Ag1 Ba2 O6 Re1 (space group No. 225) by r²SCAN (remark: doubtful) -> hole mass (harmonic mean over directions) 0.655 m_e
CsMgAgS2 (space group Cmme) by TASK (remark: doubtful) -> hole mass (harmonic mean over directions) 0.773 m_e
Al2 In1 N7 Y4 (space group No. 160) by r²SCAN -> hole mass (harmonic mean over directions) 0.698 m_e
Ca1 In2 O6 Ti1 (space group No. 146) by rev-vdW-DF2 (remark: doubtful) -> hole mass (harmonic mean over directions) 3.832 m_e
Bi1 Sb3 Te6 (space group No. 6) by r2SCAN+D4 -> hole mass (harmonic mean over directions) 0.132 m_e, energy of mixing from Sb2Te3 and Bi2Te3 in the R-3m structure 1.675 meV/atom
Al1 In1 S5 Se1 Zn3 (space group No. 146) by optB88-vdW -> hole mass (harmonic mean over directions) 0.757 m_e, energy of mixing from Zn3InAlSe6 and Zn3InAlS6 in the R3 structure 4.826 meV/atom
K1 N3 (space group No. 166) by GGA-PBEsol -> hole mass (harmonic mean over directions) 2.207 m_e, shear modulus (Hill average) 4.75 GPa, Young's modulus (Hill average) 13.10 GPa, elastic constant C11 22.13 GPa, elastic constant C12 10.32 GPa
Ag1 Al1 Au1 Ga1 Se4 (space group No. 82) by r²SCAN -> hole mass (harmonic mean over directions) 0.270 m_e, highest zone-centre vibration of the computed cell 345.0 cm⁻¹
YSbO3 (space group R3m) by mBJ (remark: doubtful) -> hole mass (harmonic mean over directions) 2.664 m_e
Al1 Cu1 In1 Li1 S4 (space group No. 82) by GGA-PBEsol -> hole mass (harmonic mean over directions) 0.885 m_e, shear modulus (Hill average) 24.09 GPa, Young's modulus (Hill average) 63.85 GPa, elastic constant C11 78.26 GPa, elastic constant C12 50.11 GPa, elastic constant C13 51.40 GPa
Cs1 F6 Ga1 Zn1 (space group No. 149) by LDA (remark: doubtful) -> hole mass (harmonic mean over directions) 4.912 m_e
CsRbNa2BrCl3 (space group Cm) by PBEsol+U (remark: doubtful) -> hole mass (harmonic mean over directions) 1.525 m_e
Hg1 Mg2 S4 Zn1 (space group No. 111) by GGA-PBEsol -> hole mass (harmonic mean over directions) 0.487 m_e, shear modulus (Hill average) 20.25 GPa, Young's modulus (Hill average) 54.85 GPa, elastic constant C11 79.65 GPa, elastic constant C12 56.41 GPa
C7 Pb1 Si6 (space group No. 119) by mBJ -> hole mass (harmonic mean over directions) 0.801 m_e
Hf1 K2 Na2 Te4 (space group No. 21) by r²SCAN -> hole mass (harmonic mean over directions) 0.943 m_e
Cs1 H1 Na1 P1 (space group No. 156) by r²SCAN -> hole mass (harmonic mean over directions) 1.541 m_e
Pd2Sn2Se5S (space group Cm) by r2SCAN+rVV10 -> hole mass (harmonic mean over directions) 1.300 m_e, highest zone-centre vibration of the computed cell 344.5 cm⁻¹, energy of mixing from PdSnSe3 and PdSnS3 in the C2/m structure -2.578 meV/atom
ZnAlPSe (space group R3m) by LMBJ -> hole mass (harmonic mean over directions) 0.410 m_e
Mg5 P4 Sr1 (space group No. 164) by LDA -> hole mass (harmonic mean over directions) 0.306 m_e
HfZrSiGeO8 (space group I-4m2) by r2SCAN+D3(BJ)-ATM -> hole mass (harmonic mean over directions) 2.764 m_e, highest zone-centre vibration of the computed cell 985.5 cm⁻¹, energy of mixing from HfZrGe2O8 and HfZrSi2O8 in the I-4m2 structure 6.246 meV/atom
K2HgSiSSe3 (space group Cm) by TPSS -> hole mass (harmonic mean over directions) 1.175 m_e
SnHgS2 (space group P-3m1) by r²SCAN -> hole mass (harmonic mean over directions) 0.529 m_e
Cd1 Cl1 Li1 Se1 (space group No. 160) by r²SCAN (remark: doubtful) -> hole mass (harmonic mean over directions) 0.393 m_e
Cl4 F2 Rb2 Sn1 (space group No. 12) by WC (remark: doubtful) -> hole mass (harmonic mean over directions) 1.899 m_e